Task: estimate the SevenNet-l3i5 (machine-learned potential) result for tetragonal WMoO6 [P4/mmm, #123] (at 10 GPa).
Answer: volume 13.7 Å³ per atom